Calculated properties

[PBEsol on HSE06 geometries] tetragonal O3SrTi (space group I4/mcm), titanium-site technetium, charge +2, spin 1/2, about C1 symmetry, nucleus: Ti with 6 O at 1.89 to 2.01 Å, 3.94 Å from the atom with the most spin (remark: not checked against measurements; some of the distortion may be the host's own): ⁴⁷Ti quadrupolar coupling constant = 11.7 MHz
[r2SCAN on HSE06 geometries] rutile (O2Ti), titanium-site platinum, charge -1, spin 1/2, about D2h symmetry, nucleus: Ti with 6 O at 1.88 to 1.99 Å, 3.58 Å from the atom with the most spin, mean of 4 alike (remark: not checked against measurements): ⁴⁷Ti quadrupolar coupling constant = -25.1 MHz
[r2SCAN on HSE06 geometries] MgO (space group Fm-3m), magnesium-site sodium neighboring magnesium-site titanium, charge 0, spin 1/2, about Cs symmetry, nucleus: Ti with 6 O at 1.98 to 2.12 Å, part of the defect and with the most spin (remark: not checked against measurements): ⁴⁷Ti quadrupolar coupling constant = 32.6 MHz